Crystal; Space group; System; Functional; Remark; Result
scission of surface-bound WO(C2H5)F3 into surface-bound WOF3 and C2H5 on W(110); -; -; harmonic transition-state theory on optB88-vdW//rev-vdW-DF2; the same calculation in rev-vdW-DF2 missed its lab check on barriers; "log10 kf(200 °C) in s⁻¹ 7.1; log10 kf(300 °C) in s⁻¹ 8.2; log10 kf(400 °C) in s⁻¹ 9.0; base-10 logarithm of the per-site reverse rate constant in s⁻¹ at 300 °C and unit coverages 0.0"
β-Si3N4(0001) terminated with 6.0 NH2 and 6.0 NH groups per nm²; -; reaction NH2* + aniline → NHPh* + NH3 (surface group's replacement), 1.50 nm² cell; r²SCAN+rVV10; -; newly formed Si–N bond distance in the final state 1.76 angstrom
C on Si's site near the interface of SiO2 on 4H-SiC(11-20); -; 0.6 Å into the amorphous SiO2 from interface 2, at a site bonded to 1 C + 3 O; HISS; "one site in one model; a metastable level in HSE06; the same calculation in HSE06 missed its lab check"; "thermodynamic transition level ε(+2/+1) relative to the 4H-SiC valence band maximum 0.71 eV; thermodynamic transition level ε(+1/0) relative to the 4H-SiC valence band maximum 0.67 eV"
reaction RuO(cymene)* → Ru(cymene)* + O* on Ru(10-11); -; cymene: p-cymene; harmonic transition-state theory on r²SCAN+rVV10//rev-vdW-DF2; the same calculation in rev-vdW-DF2 missed its lab check on barriers; base-10 logarithm of the per-site reverse rate constant in s⁻¹ at 300 °C and unit coverages 7.3
TiN; Fm-3m; cleavage through a sheet of Ta on Ti sites in the (100) plane, 2.79 Ta per nm² or 1 per 4 primitive cells of the plane, neutral cell, cut between atomic planes 2.12 Å apart, with Ti and N outermost on both sides; PBEsol on rescaled r²SCAN geometries; not checked against measurements; "change in unrelaxed cleavage energy per Ta atom with respect to the pristine crystal -0.07 eV; ideal cleavage strength (rigid separation, estimated at the opening where the r2SCAN stress peaks) 33.7 GPa; relative change in peak traction compared with the pure crystal, estimated at the r2SCAN peak opening 0.6 %"
monoclinic P21/c HfO2 co-doped with Sr (3.12%) and Nb (6.25%) on the cation sublattice; -; stress-free, one quasi-random Hf29Nb2SrO64 cell; DFT (r2SCAN); not checked against measurements; "shortest axis of the pseudocubic unit cell 5.122 angstrom; bpc (apc ≤ bpc ≤ cpc) 5.192 angstrom; largest of the three pseudocubic cell lengths 5.299 angstrom"
Al(acac)(CH3)2* → Al(CH3)2* + acac* on Pt(111); -; acac: acetylacetonate; harmonic transition-state theory on optB88-vdW//rev-vdW-DF2; "the same calculation in rev-vdW-DF2 missed its lab check on barriers; a reactant or product has no intact minimum; further bonds break past the saddle"; log10 γ at 300 °C, γ = reaction probability per gas-surface collision 0.0
normal Al-O bond close to the 4H-SiC(0001)/Al2O3 interface; -; 1.3 Å into the amorphous Al2O3 from interface 1, the Si face, (0001), of 4H-SiC against Al2O3, total charge 0, reaction: Al-O + H2 → Al-H + H-O; RPBE + transition-state theory with a kT/h prefactor; "one path at one site in one model; the bonds that change differ from those named; not checked against measurements"; "log10(k_forward [s⁻¹]), ZPE included, at 125 °C -0.2; log10(k_forward [s⁻¹]), ZPE included, at 400 °C 5.4"
HfF4(-111); -; reaction Hf* + 4 F* + 2 Al(CH3)3(g) → Hf vacancy + HfF2(CH3)2(g) + 2 AlF(CH3)2(g) at a top Hf atom (originally bonded to 6 F), 1.78 nm² cell; ωB97M-V//r²SCAN+rVV10; r2SCAN+rVV10 missed its lab check on which materials etch; ΔE_rxn per atom removed (overall reaction) 3.28 eV
tetragonal Al3Ti (titanium trialuminide); I4/mmm; freestanding 1.33-nm-diameter nanowire oriented along the [110] direction, D022 structure, 48 atoms per repeat, as Al36Ti12; DFT (r2SCAN); "this method missed its lab check on elements' work functions; magnetic here, unlike the bulk, perhaps spuriously"; electron work function 4.10 eV
T-phase (P42/nmc) Hf0.5Zr0.5O2 (100) film with 8 layers of metal ions and vacuum on both sides; -; indexed on a 3.6 × 3.6 × 5.2 Å cell, Hf and Zr in alternate planes, with 3 H2O taken up on each face per 37 Å² cell; one-shot HSE06 on r²SCAN+rVV10 orbitals and geometries; "the same calculation in r2SCAN+rVV10 missed its lab check; the bare film is only metastable; it may have no barrier to the lower form; only metastable"; [E(slab + n H2O) − E(bare slab) − n E(H2O)]/n -1.332 eV
SiO2 on Si(001) (model 3); -; Si dangling bond (backed by three Si, a centre of the Pb family) near the interface, 0.9 Å into the Si from interface 1, total charge 0, reaction: Si-H + H′2 → Si-H′ + HH′; RPBE; "one path at one site in one model; the same calculation in HSE06 missed its lab check"; "reactant-state energy measured from the neutral passivated site and a gas-phase H2 molecule at infinite separation 0.35 eV; ΔETS relative to a lone neutral passivated DB and H2 gas 2.83 eV; energy of the final state with respect to the neutral passivated site alone and a free H2 molecule 0.54 eV"